Relaxed structures from a DFT study of Co at the Σ3 (112)[1-10] symmetric tilt grain boundary in fcc Ir

They can include metastable forms and reference structures, such as a clean host or a free molecule. Learned potentials proposed many of the starting structures, and made any amorphous part.

A periodic cell (CoIr127, net moment 2.2 μB), relaxed in r2SCAN with the first 16 atoms held:
128
Lattice="5.4376 6.6597 0 -5.4376 6.6597 0 0 0 25.5687" pbc="T T T"
Ir -0.68 1.606 0.54
Ir -3.399 8.266 0.54
Ir -0.68 8.266 0.54
Ir 2.039 8.266 0.54
Ir -4.758 6.097 1.374
Ir -2.039 6.097 1.374
Ir 0.68 6.098 1.374
Ir 3.399 6.097 1.374
Ir -2.039 2.767 24.195
Ir 0.68 2.768 24.195
Ir -2.039 9.427 24.195
Ir 0.68 9.427 24.195
Ir -3.399 4.936 25.029
Ir -0.68 4.936 25.029
Ir 2.039 4.936 25.029
Ir -0.68 11.596 25.029
Ir -0.678 3.861 2.022
Ir 2.04 3.86 2.01
Ir -0.682 10.52 2.01
Ir 2.036 10.521 2.022
Ir 0.681 1.661 2.842
Ir -2.037 8.324 2.845
Ir 0.681 8.321 2.842
Ir 3.4 8.321 2.845
Ir -3.401 6.097 3.699
Ir -0.68 6.097 3.699
Ir 2.038 6.093 3.703
Ir 4.756 6.093 3.703
Ir -2.041 3.882 4.4
Ir 0.678 3.877 4.396
Ir -2.04 10.537 4.402
Ir 0.679 10.537 4.396
Ir -0.68 1.666 5.221
Ir -3.398 8.328 5.22
Ir -0.684 8.328 5.22
Ir 2.036 8.326 5.222
Ir -4.76 6.113 6.041
Ir -2.041 6.111 6.036
Ir 0.678 6.113 6.041
Ir 3.396 6.102 6.048
Ir -0.68 3.88 6.749
Ir 2.035 10.539 6.75
Ir 2.041 3.875 6.769
Ir -0.686 10.534 6.769
Ir 0.684 1.673 7.567
Ir -2.042 8.342 7.58
Ir 0.67 8.333 7.568
Ir 3.396 8.32 7.57
Ir -3.403 6.116 8.389
Ir -0.68 6.116 8.389
Ir 2.047 6.097 8.398
Ir 4.745 6.097 8.399
Ir -2.041 3.897 9.084
Ir 0.681 3.899 9.085
Co -2.04 10.553 9.076
Ir 0.675 10.559 9.085
Ir -0.684 1.668 9.94
Ir -3.397 8.341 9.931
Ir -0.692 8.34 9.931
Ir 2.033 8.328 9.94
Ir -4.766 6.13 10.763
Ir -2.042 6.135 10.764
Ir 0.682 6.13 10.763
Ir 3.396 6.13 10.76
Ir -0.68 3.888 11.406
Ir 2.049 3.904 11.379
Ir 2.032 10.548 11.407
Ir -0.697 10.563 11.378
Ir 0.678 1.731 12.235
Ir -2.042 8.397 12.229
Ir 0.675 8.39 12.235
Ir 3.395 8.385 12.236
Ir -2.044 5.054 13.315
Ir 0.678 5.051 13.311
Ir 3.394 5.055 13.307
Ir 0.672 11.71 13.311
Ir -3.403 7.219 14.144
Ir -0.682 7.22 14.144
Ir 2.036 7.223 14.148
Ir 4.755 7.223 14.148
Ir -2.042 2.799 14.784
Ir 0.678 2.798 14.788
Ir -2.042 9.457 14.785
Ir 0.676 9.458 14.789
Ir -3.403 4.995 15.616
Ir -0.683 4.996 15.616
Ir 2.035 4.995 15.616
Ir -0.684 11.655 15.616
Ir -4.759 7.225 16.473
Ir -2.041 7.224 16.472
Ir 0.677 7.225 16.473
Ir 3.396 7.224 16.473
Ir -0.682 2.782 17.174
Ir 2.037 2.781 17.173
Ir -0.683 9.441 17.173
Ir 2.037 9.441 17.174
Ir -2.041 4.994 17.994
Ir 0.678 4.993 17.993
Ir 3.397 4.994 17.993
Ir 0.678 11.653 17.993
Ir -3.401 7.206 18.813
Ir -0.682 7.206 18.813
Ir 2.037 7.206 18.813
Ir 4.756 7.206 18.813
Ir -2.041 2.783 19.528
Ir 0.678 2.782 19.528
Ir -2.041 9.442 19.528
Ir 0.678 9.442 19.528
Ir -3.401 4.995 20.347
Ir -0.681 4.995 20.347
Ir 2.037 4.995 20.348
Ir -0.682 11.655 20.348
Ir -4.759 7.207 21.168
Ir -2.041 7.207 21.168
Ir 0.678 7.207 21.168
Ir 3.397 7.207 21.168
Ir -0.681 2.763 21.868
Ir 2.038 2.763 21.868
Ir -0.681 9.423 21.868
Ir 2.038 9.423 21.868
Ir -2.039 4.992 22.725
Ir 0.68 4.993 22.724
Ir 3.399 4.992 22.725
Ir 0.681 11.652 22.725
Ir -3.4 7.191 23.555
Ir -0.68 7.191 23.556
Ir 2.039 7.191 23.556
Ir 4.757 7.191 23.556

A periodic cell (CoIr127, net moment 2.3 μB), relaxed in r2SCAN with the first 16 atoms held:
128
Lattice="5.4376 6.6597 0 -5.4376 6.6597 0 0 0 25.5687" pbc="T T T"
Ir -0.68 1.606 0.54
Ir -3.399 8.266 0.54
Ir -0.68 8.266 0.54
Ir 2.039 8.266 0.54
Ir -4.758 6.097 1.374
Ir -2.039 6.097 1.374
Ir 0.68 6.098 1.374
Ir 3.399 6.097 1.374
Ir -2.039 2.767 24.195
Ir 0.68 2.768 24.195
Ir -2.039 9.427 24.195
Ir 0.68 9.427 24.195
Ir -3.399 4.936 25.029
Ir -0.68 4.936 25.029
Ir 2.039 4.936 25.029
Ir -0.68 11.596 25.029
Ir -0.68 3.861 2.017
Ir 2.039 3.861 2.015
Ir -0.68 10.52 2.012
Ir 2.038 10.52 2.015
Ir 0.681 1.663 2.845
Ir -2.037 8.322 2.844
Ir 0.681 8.322 2.843
Ir 3.401 8.322 2.845
Ir -3.401 6.096 3.702
Ir -0.681 6.094 3.7
Ir 2.039 6.096 3.702
Ir 4.757 6.093 3.702
Ir -2.044 3.879 4.404
Ir 0.681 3.879 4.405
Ir -2.04 10.537 4.398
Ir 0.678 10.537 4.398
Ir -0.681 1.668 5.224
Ir -3.4 8.326 5.221
Ir -0.681 8.327 5.225
Ir 2.037 8.326 5.221
Ir -4.76 6.112 6.043
Ir -2.042 6.115 6.039
Ir 0.679 6.115 6.039
Ir 3.397 6.112 6.043
Ir -0.682 3.885 6.759
Ir 2.037 3.88 6.753
Ir -0.682 10.539 6.763
Ir 2.037 10.539 6.754
Ir 0.678 1.666 7.573
Ir -2.039 8.329 7.574
Ir 0.675 8.329 7.574
Ir 3.394 8.326 7.573
Ir -3.402 6.114 8.402
Ir -0.682 6.112 8.395
Ir 2.038 6.114 8.402
Ir 4.755 6.103 8.408
Ir -2.044 3.899 9.088
Ir 0.68 3.899 9.088
Ir -2.035 10.552 9.119
Ir 0.67 10.552 9.119
Ir -0.686 1.665 9.948
Ir -0.685 8.347 9.948
Ir -3.397 8.332 9.953
Ir 2.027 8.331 9.953
Ir -4.769 6.122 10.773
Ir -2.041 6.143 10.783
Ir 0.675 6.143 10.782
Ir 3.404 6.122 10.773
Ir -0.683 3.896 11.409
Ir 2.026 3.889 11.408
Ir 2.045 10.549 11.409
Co -0.683 10.563 11.4
Ir 0.674 1.73 12.246
Ir -2.036 8.427 12.233
Ir 0.669 8.426 12.233
Ir 3.397 8.39 12.246
Ir 3.413 5.038 13.295
Ir -2.049 5.055 13.319
Ir 0.679 5.055 13.319
Ir 0.656 11.697 13.296
Ir -3.398 7.217 14.14
Ir -0.683 7.225 14.134
Ir 2.031 7.217 14.14
Ir 4.754 7.204 14.142
Ir -2.042 2.797 14.788
Ir 0.676 2.797 14.788
Ir -2.044 9.451 14.786
Ir 0.678 9.451 14.786
Ir -3.405 4.99 15.611
Ir -0.684 4.995 15.616
Ir 2.037 4.991 15.611
Ir -0.684 11.648 15.605
Ir -4.758 7.219 16.465
Ir -2.041 7.222 16.472
Ir 0.676 7.222 16.471
Ir 3.394 7.219 16.465
Ir -0.682 2.777 17.171
Ir 2.037 2.777 17.173
Ir -0.683 9.439 17.173
Ir 2.036 9.436 17.173
Ir -2.044 4.99 17.988
Ir 0.68 4.99 17.987
Ir 3.397 4.99 17.992
Ir 0.677 11.65 17.992
Ir -3.402 7.203 18.81
Ir -0.682 7.202 18.811
Ir 2.037 7.203 18.81
Ir 4.755 7.203 18.807
Ir -2.04 2.78 19.527
Ir 0.677 2.78 19.527
Ir -2.041 9.44 19.528
Ir 0.678 9.44 19.528
Ir -3.4 4.993 20.346
Ir -0.682 4.993 20.344
Ir 2.037 4.993 20.346
Ir -0.682 11.653 20.346
Ir -4.759 7.205 21.165
Ir -2.04 7.205 21.166
Ir 0.678 7.205 21.166
Ir 3.397 7.205 21.165
Ir -0.681 2.762 21.867
Ir 2.038 2.762 21.867
Ir -0.681 9.421 21.868
Ir 2.037 9.421 21.867
Ir -2.04 4.991 22.724
Ir 0.681 4.991 22.724
Ir 3.4 4.992 22.724
Ir 0.68 11.651 22.724
Ir -3.4 7.191 23.554
Ir -0.68 7.19 23.555
Ir 2.039 7.19 23.554
Ir 4.757 7.19 23.555

A periodic cell (CoIr127, net moment 2.3 μB), relaxed in r2SCAN with the first 16 atoms held:
128
Lattice="5.4376 6.6597 0 -5.4376 6.6597 0 0 0 25.5687" pbc="T T T"
Ir -0.68 1.606 0.54
Ir -3.399 8.266 0.54
Ir -0.68 8.266 0.54
Ir 2.039 8.266 0.54
Ir -4.758 6.097 1.374
Ir -2.039 6.097 1.374
Ir 0.68 6.098 1.374
Ir 3.399 6.097 1.374
Ir -2.039 2.767 24.195
Ir 0.68 2.768 24.195
Ir -2.039 9.427 24.195
Ir 0.68 9.427 24.195
Ir -3.399 4.936 25.029
Ir -0.68 4.936 25.029
Ir 2.039 4.936 25.029
Ir -0.68 11.596 25.029
Ir -0.68 3.86 2.012
Ir 2.038 3.861 2.012
Ir -0.68 10.519 2.01
Ir 2.038 10.52 2.012
Ir 0.684 1.662 2.846
Ir -2.037 8.321 2.842
Ir 0.681 8.321 2.842
Ir 3.398 8.321 2.846
Ir -3.4 6.093 3.7
Ir -0.681 6.095 3.702
Ir 2.037 6.094 3.7
Ir 4.756 6.095 3.701
Ir -2.04 3.878 4.395
Ir 0.678 3.878 4.394
Ir -2.04 10.536 4.398
Ir 0.678 10.536 4.398
Ir -0.681 1.671 5.221
Ir -3.399 8.325 5.218
Ir -0.681 8.324 5.223
Ir 2.036 8.325 5.219
Ir -4.758 6.112 6.04
Ir -2.039 6.114 6.038
Ir 0.676 6.114 6.038
Ir 3.395 6.112 6.04
Ir -0.681 3.876 6.754
Ir 2.037 3.877 6.752
Ir -0.682 10.53 6.76
Ir 2.037 10.536 6.752
Ir 0.68 1.665 7.567
Ir -2.038 8.32 7.586
Ir 0.673 8.32 7.586
Ir 3.393 8.325 7.567
Ir -3.392 6.117 8.393
Ir -0.682 6.132 8.414
Ir 2.027 6.117 8.394
Ir 4.756 6.107 8.398
Ir -2.042 3.897 9.085
Ir 0.679 3.897 9.085
Ir -2.035 10.54 9.091
Ir 0.67 10.539 9.091
Ir -0.685 1.667 9.941
Ir -3.396 8.324 9.939
Co -0.685 8.329 9.932
Ir 2.025 8.324 9.939
Ir -4.762 6.129 10.772
Ir -2.04 6.142 10.762
Ir 0.675 6.142 10.762
Ir 3.397 6.129 10.772
Ir -0.683 3.895 11.401
Ir 2.043 3.886 11.405
Ir -0.683 10.521 11.399
Ir 2.028 10.546 11.404
Ir 0.677 1.725 12.239
Ir -2.033 8.385 12.211
Ir 0.668 8.385 12.211
Ir 3.395 8.384 12.239
Ir -2.042 5.055 13.315
Ir 0.673 5.055 13.315
Ir 3.397 5.052 13.317
Ir 0.672 11.711 13.317
Ir -3.396 7.227 14.144
Ir -0.683 7.228 14.136
Ir 2.029 7.226 14.144
Ir 4.754 7.219 14.149
Ir -2.043 2.8 14.788
Ir 0.678 2.8 14.788
Ir -2.04 9.461 14.791
Ir 0.675 9.461 14.791
Ir -3.403 5 15.616
Ir -0.684 5 15.617
Ir 2.034 5 15.616
Ir -0.684 11.66 15.62
Ir -4.759 7.228 16.473
Ir -2.041 7.229 16.471
Ir 0.677 7.229 16.471
Ir 3.395 7.227 16.473
Ir -0.682 2.784 17.174
Ir 2.036 2.785 17.174
Ir -0.682 9.443 17.175
Ir 2.038 9.444 17.174
Ir -2.041 4.996 17.993
Ir 0.678 4.996 17.993
Ir 3.396 4.996 17.995
Ir 0.679 11.656 17.995
Ir -3.4 7.208 18.813
Ir -0.682 7.207 18.814
Ir 2.036 7.208 18.813
Ir 4.756 7.208 18.813
Ir -2.04 2.785 19.528
Ir 0.678 2.785 19.528
Ir -2.04 9.444 19.528
Ir 0.677 9.444 19.528
Ir -3.4 4.997 20.348
Ir -0.682 4.996 20.348
Ir 2.037 4.997 20.348
Ir -0.682 11.656 20.348
Ir -4.759 7.208 21.167
Ir -2.04 7.208 21.168
Ir 0.679 7.208 21.168
Ir 3.397 7.208 21.167
Ir -0.681 2.765 21.868
Ir 2.037 2.765 21.868
Ir -0.681 9.424 21.868
Ir 2.038 9.425 21.868
Ir -2.039 4.993 22.725
Ir 0.68 4.993 22.725
Ir 3.4 4.993 22.725
Ir 0.68 11.653 22.725
Ir -3.399 7.191 23.555
Ir -0.681 7.191 23.556
Ir 2.038 7.191 23.556
Ir 4.757 7.191 23.556

A periodic cell (CoIr127, net moment 2.2 μB), relaxed in r2SCAN with the first 16 atoms held:
128
Lattice="5.4376 6.6597 0 -5.4376 6.6597 0 0 0 25.5687" pbc="T T T"
Ir -0.68 1.606 0.54
Ir -3.399 8.266 0.54
Ir -0.68 8.266 0.54
Ir 2.039 8.266 0.54
Ir -4.758 6.097 1.374
Ir -2.039 6.097 1.374
Ir 0.68 6.098 1.374
Ir 3.399 6.097 1.374
Ir -2.039 2.767 24.195
Ir 0.68 2.768 24.195
Ir -2.039 9.427 24.195
Ir 0.68 9.427 24.195
Ir -3.399 4.936 25.029
Ir -0.68 4.936 25.029
Ir 2.039 4.936 25.029
Ir -0.68 11.596 25.029
Ir -0.68 3.859 2.013
Ir 2.039 3.859 2.013
Ir -0.681 10.519 2.013
Ir 2.038 10.519 2.014
Ir 0.682 1.659 2.844
Ir -2.037 8.32 2.843
Ir 0.682 8.319 2.844
Ir 3.401 8.32 2.844
Ir -3.4 6.09 3.7
Ir -0.681 6.09 3.7
Ir 2.039 6.092 3.7
Ir 4.755 6.092 3.7
Ir -2.04 3.872 4.398
Ir 0.679 3.874 4.398
Ir -2.04 10.531 4.397
Ir 0.678 10.533 4.398
Ir -0.678 1.66 5.226
Ir -3.399 8.32 5.219
Ir -0.682 8.32 5.219
Ir 2.035 8.319 5.226
Ir -4.761 6.105 6.037
Ir -2.041 6.106 6.038
Ir 0.679 6.104 6.037
Ir 3.397 6.105 6.041
Ir -0.68 3.871 6.752
Ir 2.039 3.868 6.758
Ir -0.683 10.528 6.758
Ir 2.036 10.531 6.752
Ir 0.677 1.654 7.572
Ir -2.041 8.316 7.573
Ir 0.677 8.314 7.573
Ir 3.396 8.322 7.572
Ir -3.398 6.103 8.393
Ir -0.685 6.103 8.393
Ir 2.035 6.104 8.396
Ir 4.757 6.104 8.396
Ir -2.041 3.884 9.09
Ir 0.681 3.882 9.093
Ir -2.041 10.539 9.107
Ir 0.674 10.541 9.093
Ir -0.683 1.662 9.946
Ir 2.032 8.321 9.946
Ir -3.401 8.308 9.963
Ir -0.688 8.309 9.963
Ir -2.042 6.115 10.75
Ir -4.754 6.127 10.775
Ir 0.671 6.127 10.775
Ir 3.396 6.117 10.776
Ir -0.678 3.884 11.417
Ir 2.045 3.869 11.422
Ir -0.693 10.529 11.422
Ir 2.03 10.544 11.416
Ir 0.676 1.724 12.241
Co -2.042 8.351 12.241
Ir 0.677 8.384 12.24
Ir 3.395 8.38 12.245
Ir 3.394 5.047 13.325
Ir -2.044 5.079 13.313
Ir 0.679 5.066 13.32
Ir 0.671 11.726 13.32
Ir -3.389 7.254 14.13
Ir -0.696 7.253 14.13
Ir 2.031 7.226 14.156
Ir 4.758 7.226 14.157
Ir -2.042 2.812 14.786
Ir 0.679 2.81 14.781
Ir -2.042 9.471 14.829
Ir 0.674 9.469 14.78
Ir -3.401 5.011 15.616
Ir -0.687 5.01 15.616
Ir 2.031 5.005 15.625
Ir -0.681 11.665 15.625
Ir -4.757 7.235 16.474
Ir -2.041 7.242 16.466
Ir 0.674 7.235 16.474
Ir 3.396 7.234 16.477
Ir -0.683 2.793 17.171
Ir 2.034 2.79 17.183
Ir -0.679 9.449 17.184
Ir 2.037 9.453 17.17
Ir -2.041 5.003 17.995
Ir 0.675 5.002 17.997
Ir 3.397 5.002 17.997
Ir 0.68 11.662 17.997
Ir -3.399 7.212 18.816
Ir -0.683 7.212 18.816
Ir 2.035 7.215 18.81
Ir 4.758 7.215 18.81
Ir -2.041 2.789 19.529
Ir 0.678 2.789 19.528
Ir -2.041 9.449 19.532
Ir 0.679 9.449 19.528
Ir -3.4 5 20.349
Ir -0.682 5 20.349
Ir 2.037 5.002 20.349
Ir -0.682 11.662 20.349
Ir -4.759 7.212 21.167
Ir -2.04 7.211 21.171
Ir 0.678 7.212 21.167
Ir 3.397 7.212 21.166
Ir -0.682 2.767 21.87
Ir 2.037 2.768 21.868
Ir -0.68 9.428 21.868
Ir 2.038 9.426 21.87
Ir -2.039 4.995 22.726
Ir 0.68 4.994 22.726
Ir 3.399 4.995 22.725
Ir 0.68 11.654 22.726
Ir -3.4 7.192 23.557
Ir -0.68 7.192 23.557
Ir 2.039 7.192 23.555
Ir 4.757 7.192 23.555

A periodic cell (CoIr127, net moment 2.1 μB), relaxed in r2SCAN with the first 16 atoms held:
128
Lattice="5.4376 6.6597 0 -5.4376 6.6597 0 0 0 25.5687" pbc="T T T"
Ir -0.68 1.606 0.54
Ir -3.399 8.266 0.54
Ir -0.68 8.266 0.54
Ir 2.039 8.266 0.54
Ir -4.758 6.097 1.374
Ir -2.039 6.097 1.374
Ir 0.68 6.098 1.374
Ir 3.399 6.097 1.374
Ir -2.039 2.767 24.195
Ir 0.68 2.768 24.195
Ir -2.039 9.427 24.195
Ir 0.68 9.427 24.195
Ir -3.399 4.936 25.029
Ir -0.68 4.936 25.029
Ir 2.039 4.936 25.029
Ir -0.68 11.596 25.029
Ir -0.681 3.861 2.012
Ir 2.038 3.861 2.011
Ir -0.681 10.521 2.011
Ir 2.038 10.521 2.012
Ir 0.681 1.664 2.842
Ir -2.037 8.322 2.842
Ir 0.682 8.324 2.842
Ir 3.4 8.32 2.842
Ir -3.402 6.096 3.704
Ir -0.68 6.096 3.704
Ir 2.038 6.096 3.699
Ir 4.755 6.096 3.699
Ir -2.041 3.877 4.396
Ir 0.679 3.878 4.395
Ir -2.041 10.539 4.398
Ir 0.677 10.538 4.396
Ir -0.682 1.667 5.222
Ir -3.401 8.329 5.217
Ir -0.682 8.329 5.217
Ir 2.038 8.326 5.222
Ir -4.756 6.115 6.029
Ir -2.042 6.121 6.042
Ir 0.673 6.115 6.029
Ir 3.396 6.115 6.043
Ir -0.682 3.881 6.752
Ir 2.038 3.882 6.75
Ir -0.684 10.542 6.75
Ir 2.036 10.541 6.752
Ir 0.675 1.666 7.572
Ir -2.042 8.329 7.573
Ir 0.679 8.325 7.572
Ir 3.396 8.321 7.581
Ir -3.406 6.119 8.391
Ir -0.679 6.119 8.391
Ir 2.044 6.113 8.404
Ir 4.746 6.113 8.404
Ir -2.043 3.9 9.088
Ir 0.683 3.906 9.089
Ir -2.042 10.572 9.09
Ir 0.67 10.566 9.089
Ir -0.691 1.657 9.949
Ir -3.407 8.337 9.943
Ir -0.685 8.337 9.943
Ir 2.038 8.316 9.95
Ir -4.771 6.132 10.766
Ir -2.043 6.137 10.777
Ir 0.684 6.132 10.767
Co 3.395 6.144 10.773
Ir -0.685 3.894 11.406
Ir 2.037 3.911 11.403
Ir -0.688 10.571 11.403
Ir 2.035 10.554 11.406
Ir 0.671 1.735 12.24
Ir -2.044 8.4 12.238
Ir 0.679 8.395 12.24
Ir 3.394 8.386 12.242
Ir 3.393 5.046 13.316
Ir -2.045 5.052 13.321
Ir 0.677 5.055 13.318
Ir 0.67 11.715 13.318
Ir -0.685 7.222 14.15
Ir 2.036 7.219 14.145
Ir 4.752 7.219 14.145
Ir -3.403 7.222 14.15
Ir -2.043 2.798 14.795
Ir 0.674 2.797 14.79
Ir -2.043 9.458 14.794
Ir 0.677 9.457 14.79
Ir -3.404 4.997 15.62
Ir -0.685 4.997 15.62
Ir 2.034 4.998 15.623
Ir -0.685 11.658 15.624
Ir -4.76 7.227 16.476
Ir -2.042 7.229 16.474
Ir 0.676 7.227 16.476
Ir 3.396 7.227 16.473
Ir -0.683 2.783 17.178
Ir 2.035 2.783 17.178
Ir -0.682 9.443 17.178
Ir 2.036 9.443 17.177
Ir -2.042 4.996 17.997
Ir 0.677 4.995 17.997
Ir 3.396 4.995 17.997
Ir 0.677 11.655 17.997
Ir -3.401 7.207 18.816
Ir -0.683 7.207 18.816
Ir 2.035 7.207 18.815
Ir 4.755 7.207 18.815
Ir -2.041 2.783 19.53
Ir 0.677 2.784 19.531
Ir -2.041 9.444 19.531
Ir 0.678 9.443 19.531
Ir -3.401 4.996 20.349
Ir -0.682 4.996 20.349
Ir 2.037 4.996 20.35
Ir -0.683 11.656 20.35
Ir -4.76 7.208 21.169
Ir -2.041 7.208 21.169
Ir 0.678 7.208 21.17
Ir 3.397 7.208 21.17
Ir -0.682 2.764 21.869
Ir 2.037 2.764 21.869
Ir -0.682 9.424 21.869
Ir 2.037 9.424 21.869
Ir -2.039 4.993 22.726
Ir 0.679 4.993 22.726
Ir 3.399 4.993 22.726
Ir 0.681 11.652 22.726
Ir -3.4 7.191 23.557
Ir -0.681 7.191 23.557
Ir 2.038 7.191 23.557
Ir 4.757 7.191 23.557

A slab (CoIr127, net moment 2.2 μB), relaxed in r2SCAN with the first 16 atoms held:
128
Lattice="5.4376 6.6597 0 -5.4376 6.6597 0 0 0 37.24" pbc="T T F"
Ir -2.042 2.775 17.245
Ir 0.677 2.776 17.245
Ir -2.042 9.435 17.245
Ir 0.677 9.435 17.245
Ir -3.402 4.942 18.081
Ir -0.683 4.942 18.081
Ir 2.036 4.942 18.081
Ir -0.683 11.602 18.081
Ir -0.683 1.612 19.157
Ir -3.402 8.273 19.157
Ir -0.683 8.272 19.157
Ir 2.036 8.272 19.157
Ir -4.761 6.105 19.993
Ir -2.042 6.105 19.993
Ir 0.677 6.106 19.993
Ir 3.396 6.105 19.993
Ir -2.045 5.099 6.495
Ir 0.674 5.099 6.495
Ir 3.393 5.099 6.495
Ir 0.674 11.759 6.495
Ir -3.404 7.229 7.211
Ir -0.685 7.229 7.211
Ir 2.033 7.229 7.211
Ir 4.752 7.229 7.211
Ir -2.045 2.769 7.837
Ir 0.674 2.769 7.837
Ir -2.045 9.429 7.837
Ir 0.674 9.429 7.837
Ir -3.405 4.985 8.716
Ir -0.686 4.985 8.716
Ir 2.032 4.985 8.716
Ir -0.686 11.645 8.716
Ir -4.764 7.243 9.529
Ir -2.045 7.243 9.529
Ir 0.674 7.243 9.529
Ir 3.392 7.243 9.529
Ir -0.685 2.787 10.232
Ir 2.033 2.787 10.232
Ir -0.685 9.447 10.232
Ir 2.033 9.447 10.232
Ir -2.044 4.993 11.042
Ir 0.675 4.993 11.042
Ir 3.394 4.993 11.042
Ir 0.675 11.652 11.042
Ir -3.403 7.212 11.854
Ir -0.684 7.212 11.854
Ir 2.034 7.212 11.854
Ir 4.753 7.212 11.854
Ir -2.043 2.788 12.585
Ir 0.676 2.788 12.585
Ir -2.043 9.448 12.585
Ir 0.676 9.448 12.585
Ir -3.404 5.007 13.41
Ir -0.685 5.007 13.41
Ir 2.034 5.007 13.409
Ir -0.685 11.667 13.409
Ir -4.761 7.216 14.217
Ir -2.042 7.216 14.217
Ir 0.676 7.216 14.217
Ir 3.395 7.215 14.217
Ir -0.683 2.772 14.917
Ir 2.036 2.772 14.918
Ir -0.684 9.432 14.918
Ir 2.035 9.431 14.918
Ir -2.042 5.004 15.782
Ir 0.677 5.003 15.782
Ir 3.396 5.003 15.782
Ir 0.677 11.663 15.782
Ir -3.402 7.197 16.61
Ir -0.683 7.197 16.61
Ir 2.036 7.197 16.609
Ir 4.755 7.197 16.609
Ir -0.683 3.867 20.628
Ir 2.037 3.868 20.628
Ir -0.684 10.527 20.628
Ir 2.036 10.527 20.628
Ir 0.677 1.673 21.456
Ir -2.042 8.334 21.456
Ir 0.677 8.333 21.456
Ir 3.396 8.334 21.459
Ir -3.402 6.101 22.32
Ir -0.684 6.101 22.32
Ir 2.037 6.103 22.32
Ir 4.753 6.103 22.32
Ir -2.042 3.885 23.021
Ir 0.676 3.886 23.02
Ir -2.042 10.544 23.02
Ir 0.677 10.546 23.02
Ir -0.681 1.676 23.834
Ir -3.401 8.337 23.828
Ir -0.687 8.337 23.828
Ir 2.031 8.336 23.832
Ir -4.762 6.117 24.652
Ir -2.043 6.119 24.654
Ir 0.676 6.116 24.652
Ir 3.395 6.118 24.652
Ir -0.683 3.882 25.381
Ir 2.035 3.88 25.384
Ir -0.686 10.541 25.385
Ir 2.033 10.543 25.381
Ir 0.674 1.661 26.191
Ir -2.042 8.326 26.194
Ir 0.679 8.322 26.186
Ir 3.394 8.328 26.207
Ir -3.405 6.12 27.005
Ir -0.686 6.118 27.005
Ir 2.035 6.118 27.003
Ir 4.751 6.118 27.004
Ir -2.045 3.912 27.706
Ir 0.675 3.91 27.704
Ir -2.048 10.563 27.724
Ir 0.67 10.571 27.706
Ir -0.675 1.664 28.518
Ir -3.391 8.309 28.543
Ir -0.694 8.309 28.529
Ir 2.021 8.325 28.516
Ir -4.759 6.114 29.394
Ir -2.046 6.1 29.373
Ir 0.669 6.113 29.394
Ir 3.393 6.093 29.408
Ir -0.675 3.912 30.024
Ir 2.028 3.908 30.019
Ir -0.692 10.554 30.021
Ir 2.023 10.571 30.022
Ir 0.629 1.773 30.739
Co -2.031 8.439 30.693
Ir 0.71 8.43 30.733
Ir 3.392 8.444 30.737
